Computed values

Calculations on Cd3BeTe4 (R3m) with hybrid DFT (HSE06) yield a computed minimum direct band gap of 1.842 eV.

Calculations on Cs5 K1 Sb2 (P-6m2, no. 187) (same cell size and shape as Cs5KBi2) with DFT-PBEsol (remark: doubtful: the gap is so narrow that the bands may be crossed or inverted) yield a computed minimum direct band gap of 0.322 eV.

Calculations on Ba1 Ca2 N1 P1 (P4/mmm, no. 123) (at 6 GPa) with hybrid DFT (HSE06) yield a computed minimum direct band gap of 0.401 eV.

With GW (G0W0@HSE06), we obtain for CH3SiNO (Pnma, no. 62) (at 6 GPa) a computed minimum direct band gap of 8.692 eV.

With hybrid DFT (HSE06), we obtain for Ag1 Cu1 Rb2 Te2 (P-6m2, no. 187) (same cell size and shape as K2AgCuTe2) a computed minimum direct band gap of 1.451 eV and a hole eff. mass (directional harmonic avg.) of 0.231 mₑ.

With GW (G0W0@HSE06), we obtain for Ba3 O5 Pb1 (P-43m, no. 215) a computed minimum direct band gap of 2.375 eV.

With hybrid DFT (HSE06), we obtain for Hg2Be4SeTe5 (P3m1) a computed minimum direct band gap of 0.775 eV.

With rev-vdW-DF2, we obtain for Ge1 S10 Sb6 (R-3m, no. 166) a computed minimum direct band gap of 0.313 eV.